r²SCAN-D4//ωB97X-D3(BJ) gives the gas-phase EI fragmentation pathway ZrBr₃ + e⁻ → ZrBr₂ + Br⁺ + 2e⁻ (remark: not checked against measurements) a thermochemical threshold energy at 0 K of 16.43 eV.

TASK on r²SCAN geometries gives Ge-doped In₂O₃ (Ia-3, 6.25% of In sites substituted, 1.9×10²¹ cm⁻³) (r2SCAN cell dimensions of the dopant-free crystal, periodic neutral dopants on 6-coordinate sites with O ligands, local point group -3, spin-orbit effects excluded) (remark: the same calculation in HSE06 missed its lab check; another form is close in energy, and other methods may prefer it) a rise of the absorption edge (undoped host with as many electrons in rigid bands) of 1.623 eV, an optical effective mass (undoped host with as many electrons in rigid bands) of 0.461 m_e and a unscreened plasma energy (undoped host with as many electrons in rigid bands) of 2.39 eV.

r²SCAN predicts that Pt2Si (I4/mmm) (in tension along [110], other stresses relaxed) (remark: past the peak, where the crystal may have given way) has a transverse strain (perpendicular to the load and to [001], at 2.5% tensile strain) of 0.1 %.

GGA-PBEsol gives a 4-atom Ru cluster on bare tetragonal W2N(001), of the β-Mo2N type (remark: the surface is metastable, as it has a lower form; the same calculation in r2SCAN+rVV10 missed its lab check; reactions weren't searched for, so a lower one may exist) an energy of a form that breaks surface bonds, relative to the lowest intact form of -2.62 eV.

B3LYP-D4/C-PCM gives the aqueous reaction Si(NH₂)₂F-N(SiH₃)₂ + OH⁻ (Si–N scission, SiN_x cluster model) (associative attack at 1 molar etchant, with 3 more water molecules included explicitly) (remark: this method missed its lab check; probably overstates the barrier, as another protonated group would leave first; ωB97M-V's Si-N barriers are far below those from measured etch rates) a Gibbs energy rise at 25 °C (between the two points that set ωB97M-V's barrier) of 57.0 kJ/mol.

transition-state theory on optB88-vdW//r²SCAN+rVV10 predicts that the reaction Ru(chd)(CO)3 → C9H7O3Ru* + H* (by C-H scission; Ru(chd)(CO)3 = tricarbonyl(1,3-cyclohexadiene)ruthenium) at a full inhibitor layer of ethanol (bound by EtOH → C2H5O* + ½ H2; 5.7 per nm²) on bare Ru(0001) slab (at a gas pressure of 10 Pa, in a 1.57 nm² simulation cell) (remark: not checked against measurements; an unconfirmed saddle; no path to this product was searched; the inhibitors move aside, over an unknown barrier; with estimated vibrations) has a log10 of the net rate per site in s⁻¹, ignoring competing reactions (150 °C) of -17.6, a log10 of the net rate per site in s⁻¹, ignoring competing reactions (250 °C) of -15.0 and a log10 of the net rate per site in s⁻¹, ignoring competing reactions (350 °C) of -13.2.

PBE0-D3(BJ) gives gaseous GeCl3(NEt2) a dipole moment of 3.07 D, a HOMO energy of -7.16 eV, a computed HOMO-LUMO gap of 5.68 eV, a zero-point energy of 378.1 kJ/mol, a standard entropy at 298 K of 482 J/(mol K) and a harmonic wavenumber of the strongest infrared band of 1214 cm-1.

r²SCAN+rVV10 predicts that a vacant tungsten site in free-standing monolayer WS₂ (2H polytype) with both in-plane lattice constants expanded by 4% (remark: not checked against measurements) has a formation energy when neutral (from bcc W) of 5.91 eV, a formation energy when neutral (W-rich) of 5.91 eV and a formation energy when neutral (S-rich) of 3.52 eV.

PBEsol on HSE06 geometries predicts that Sb on Hf's site in HfZrO4 (Pc) (polar orthorhombic phase, Hf and Zr in alternate (001) planes, charge -2, spin 1/2, about C1 symmetry, nucleus: Sb with 5 O at 2.04 to 2.45 Å, part of the defect, 3.32 Å from the atom with the most spin) (remark: this charge is never the stable one; a lower, rearranged state exists; the isotropic part lacks core polarization; in a test radical the isotropic part was over 25% off the all-electron value) has an isotropic ¹²¹Sb hyperfine coupling a of 256 MHz and an axial ¹²¹Sb hyperfine coupling b (A∥ = a + 2b) of 41.2 MHz.

ωB97M-V//ωB97X-D3(BJ) predicts that the gas-phase dissociation SiH2(OEt)⁻ → SiH2⁻ + OEt (remark: not checked against measurements; a structure keeps a stray imaginary mode) has a dissociation energy at 0 K of 3.96 eV.

LAK on r²SCAN geometries predicts that a Zn atom (bonded to 3 O; to 4 O without the defect; 2.55 Å from the defect) at an O vacancy holding one H (charge +1; as H on metal; the missing O was bonded to 2 In and 2 Zn; nearest metals In at 2.1 Å, In at 2.3 Å, Zn at 2.5 Å, Zn at 3.1 Å and In at 3.7 Å) in amorphous 2:1:2 indium-gallium-zinc oxide (remark: such values missed their lab check; a learned potential made the glass; the sign means little, as η is near 1) has a quadrupole coupling C_Q of ⁶⁷Zn of 44.2 MHz.

rev-vdW-DF2//r²SCAN+rVV10 predicts that the reaction OH* + BuCCH → C6H9* + H2O (BuCCH = 1-hexyne) on amorphous Al2O3 with 7.2 OH per nm² (1.11 nm² cell) (remark: r2SCAN+rVV10 missed its lab check on barriers; one patch of a glass that a learned potential made; the slab has a lower form) has a transition-state energy (relative to the separated reactants) of 0.48 eV.

HSE06 ΔSCF gives an O atom (bonded to 3 Al at 1.78 to 1.93 Å; 2.3 Å from the defect's centre; 4.6 Å into the amorphous Al2O3 from the interface) at an O vacancy (charge 0; 5.4 Å into the amorphous Al2O3 from the interface) in a stack of amorphous Al₂O₃ on the (-201) surface of β-Ga₂O₃ (remark: atoms' shifts narrowly missed their lab check; one small model of the interface; the glass has partly ordered) a core-level O 1s binding-energy shift (relative to the same atom without the defect) of -0.53 eV.

ωB97X-D3(BJ) predicts that gaseous GeHMe3⁺ (doublet, cation of: trimethylgermane) has a Ge-H distance (center to ligand) of 1.531 Å, a shortest Ge-C distance (center to ligand) of 1.916 Å, a longest Ge-C distance (center to ligand) of 2.335 Å, a smallest C-Ge-C angle of 99 degrees, a largest C-Ge-C angle of 120 degrees and a smallest C-Ge-H angle of 94 degrees.

r²SCAN+rVV10 gives the reaction Zr(NMe2)4 → C8H23N4Zr* + H* (by C-H scission; Zr(NMe2)4 = tetrakis(dimethylamido)zirconium) at a full inhibitor layer of butanethiol (bound by BuSH → C4H9S* + ½ H2; 6.1 per nm²), less one molecule per cell, on bare Cu(111) slab (1.48 nm² of surface per supercell) (remark: not checked against measurements; a product has no bond to the surface, and might desorb) a reaction energy (from the separated reactants to the adsorbed products) of 0.51 eV.

PBE0-D3(BJ)//ωB97X-D3(BJ) gives the gas-phase ion-pair formation e⁻ + Si(nPr)F2 → SiF2⁻ + nPr⁺ (rearranged) + e⁻ (remark: not checked against measurements) a thermochemical threshold energy at 0 K of 8.51 eV.